Computed values

We ran vdW-DF-cx on TaW7 (space group P4/mmm, #123) (remark: doubtful) and found that its density of states within about 0.2 eV of the Fermi level is 0.364 states/eV per atom.

When Ag4Pt2GaSi (space group P-6m2, #187) (at the lattice parameters of Mg4Pt2GaSi) is calculated with r2SCAN+rVV10+SOC, the density of states within about 0.2 eV of the Fermi level is 0.394 states/eV per atom.

We ran r2SCAN on CuAuAgIn (space group I-4m2, #119) and found that its density of states within about 0.2 eV of the Fermi level is 0.295 states/eV per atom and its mean Fermi velocity is 11.95 10⁵ m/s.

When MgAgSn (space group F-43m, #216) is calculated with HSE06, the density of states within about 0.2 eV of the Fermi level is 0.309 states/eV per atom and the mean Fermi velocity is 11.44 10⁵ m/s.

We ran PBEsol on Cd4Pd2GaAl (space group P-6m2, #187) (at the lattice parameters of Mg4Pd2GaAl) and found that its density of states within about 0.2 eV of the Fermi level is 0.224 states/eV per atom.

We ran r2SCAN on GeHf2SiSb2 (space group P-4m2) and found that its density of states within about 0.2 eV of the Fermi level is 0.313 states/eV per atom, its Drude plasma energy (mean over directions) is 4.526 eV, its Drude plasma energy (in the basal plane) is 5.215 eV, its Drude plasma energy (along c) is 2.660 eV, its resistivity times mean free path, ρλ (mean over directions) is 18.00 10⁻¹⁶ Ω m² and its resistivity times mean free path, ρλ (in the basal plane) is 13.69 10⁻¹⁶ Ω m².

We ran HSE06 on Sc2SiAl (space group Pmma, #51) and found that its density of states within about 0.2 eV of the Fermi level is 0.603 states/eV per atom.

When TaCu (space group Cmmm, #65) (at the lattice parameters of TaAl) is calculated with r2SCAN+rVV10, the density of states within about 0.2 eV of the Fermi level is 0.851 states/eV per atom and the mean Fermi velocity is 5.242 10⁵ m/s.

We ran PBEsol on PbSi3 (space group P-4m2, #115) and found that its density of states within about 0.2 eV of the Fermi level is 0.068 states/eV per atom.

When cubic trivanadium silicide (uniaxial ε_[110] = -3%, ε⊥ = 0) is calculated with LDA, the density of states within about 0.2 eV of the Fermi level is 1.359 states/eV per atom, the energy relative to the unstrained cell is 8.962 meV/atom and the uniaxial stress, positive in tension is -9.300 GPa.

When Nb2WMo (space group Fm-3m, #225) is calculated with optB88-vdW, the density of states within about 0.2 eV of the Fermi level is 0.594 states/eV per atom and the mean Fermi velocity is 8.169 10⁵ m/s.

We ran GFN1-xTB (tight binding) on zirconium monosulfide (space group P4/nmm, #129) and found that its density of states within about 0.2 eV of the Fermi level is 3.750 states/eV per atom and its mean Fermi velocity is 0.789 10⁵ m/s.

When cobalt digermanide (space group Fm-3m, #225) is calculated with WC, the density of states within about 0.2 eV of the Fermi level is 0.454 states/eV per atom and the mean Fermi velocity is 6.093 10⁵ m/s.

When HfV2S4Se2 (space group P-3m1, #164) is calculated with vdW-DF2, the density of states within about 0.2 eV of the Fermi level is 0.472 states/eV per atom, the spin polarisation near the Fermi level is 89.80 % and the largest spin moment on one atom is 1.201 μB.

When Hf4PtPd (space group P4/mmm) is calculated with PBEsol, the density of states within about 0.2 eV of the Fermi level is 0.550 states/eV per atom, the shear modulus (Hill average) is 68.04 GPa, the Young's modulus (Hill average) is 178.2 GPa, the elastic constant C11 is 254.9 GPa, the elastic constant C12 is 108.3 GPa and the elastic constant C13 is 126.8 GPa.

We ran PBEsol on In2Al3AsBi4 (space group R3m, #160) and found that its density of states within about 0.2 eV of the Fermi level is 0.088 states/eV per atom.

We ran OFR2 on A15 V3Au (space group Pm-3n, #223) (under biaxial strain of -2.4% in the (001) plane) (remark: doubtful: the average over energy may be far from the value at the Fermi level itself, and can even change the other way) and found that its density of states within about 0.2 eV of the Fermi level is 1.653 states/eV per atom.

When In4NAs2P (space group R3m, #160) is calculated with r2SCAN, the density of states within about 0.2 eV of the Fermi level is 0.083 states/eV per atom.

We ran MS1 on Ta2Mo3 (space group R-3m, #166) and found that its density of states within about 0.2 eV of the Fermi level is 0.469 states/eV per atom.

We ran r2SCAN on SrNi2Si2 (space group I4/mmm, #139) (ε_biax = -3.6% in the (001) plane, all other strains zero) and found that its density of states within about 0.2 eV of the Fermi level is 0.559 states/eV per atom, its energy relative to the unstrained cell is 33.94 meV/atom and its mean in-plane stress, positive in tension is -9.759 GPa.

When HfZrCu2 (space group P4mm) is calculated with rev-vdW-DF2, the density of states within about 0.2 eV of the Fermi level is 0.571 states/eV per atom and the mean Fermi velocity is 4.675 10⁵ m/s.

When CaYIrRh3 (space group R3m) (+3.6% shear strain between [0001] and [1-100]) is calculated with PBEsol, the density of states within about 0.2 eV of the Fermi level is 0.826 states/eV per atom, the energy relative to the unstrained cell is 4.135 meV/atom and the shear stress is 2.091 GPa.

When VRuCoSi3 (space group R3m) (at 3 GPa) is calculated with PBEsol, the density of states within about 0.2 eV of the Fermi level is 0.711 states/eV per atom.

When In3BN2P2 (space group P-4m2) (+1.5% biaxial strain in the (001) plane) is calculated with r2SCAN, the density of states within about 0.2 eV of the Fermi level is 0.080 states/eV per atom, the energy relative to the unstrained cell is 3.583 meV/atom and the mean in-plane stress, positive in tension is 2.284 GPa.

We ran WC on Mg2ZrPd (space group P4/mmm, #123) and found that its density of states within about 0.2 eV of the Fermi level is 0.895 states/eV per atom.

We ran rSCAN on BaAuSi (space group Pmma) (remark: doubtful) and found that its density of states within about 0.2 eV of the Fermi level is 0.354 states/eV per atom.

When WZrO4 (space group Imm2, #44) is calculated with PBEsol, the density of states within about 0.2 eV of the Fermi level is 0.641 states/eV per atom, the shear modulus (Hill average) is 12.42 GPa, the Young's modulus (Hill average) is 36.11 GPa, the Poisson's ratio (Hill average) is 0.454, the longitudinal speed of sound in a polycrystal is 5.574 km/s and the transverse speed of sound in a polycrystal is 1.621 km/s.

When NbPd4 (space group I4/m, #87) (ε_biax = -1.5% in the (001) plane, all other strains zero) is calculated with PBEsol, the density of states within about 0.2 eV of the Fermi level is 0.770 states/eV per atom, the energy relative to the unstrained cell is 10.16 meV/atom and the mean in-plane stress, positive in tension is -7.603 GPa.

We ran r2SCAN on YCuBC (space group P4/nmm, #129) and found that its density of states within about 0.2 eV of the Fermi level is 0.251 states/eV per atom.

We ran vdW-DF2 on Mg3Pd2Cu (space group P4/mmm, #123) and found that its density of states within about 0.2 eV of the Fermi level is 0.380 states/eV per atom.

We ran LDA on Ag4CaBi2 (space group R-3m, #166) and found that its density of states within about 0.2 eV of the Fermi level is 0.202 states/eV per atom.

When HfZrCo2Zn (space group Imm2, #44) (uniaxial strain ε = +0.75% along [010]) is calculated with LDA, the density of states within about 0.2 eV of the Fermi level is 0.894 states/eV per atom.